{"compound": "TiRh2Au", "space_group": "P4/mmm", "method": "DFT (r2SCAN)", "density of states at the Fermi level [per eV per atom]": 0.64}
{"compound": "Ba2Pt6ZnAs", "space_group": "C2/m", "method": "DFT (r2SCAN)", "density of states at the Fermi level [per eV per atom]": 0.36}
{"compound": "Cu3GaS4", "space_group": "I-42m", "method": "DFT (r2SCAN)", "density of states at the Fermi level [per eV per atom]": 0.73}
{"compound": "MgCoIn4", "space_group": "I4/mcm", "method": "DFT (r2SCAN)", "density of states at the Fermi level [per eV per atom]": 0.50}
{"compound": "Er2Co3Ga9", "space_group": "Cmcm", "method": "DFT (r2SCAN)", "density of states at the Fermi level [per eV per atom]": 0.35}
{"compound": "Sc2PBr2", "space_group": "P-3m1", "method": "r2SCAN+rVV10", "density of states at the Fermi level [per eV per atom]": 0.29}
{"compound": "K3(CO3)2", "space_group": "Pnnm", "method": "DFT (r2SCAN)", "density of states at the Fermi level [per eV per atom]": 0.78}
{"compound": "VFe3Rh4", "space_group": "Pmma", "method": "DFT (r2SCAN)", "density of states at the Fermi level [per eV per atom]": 0.79}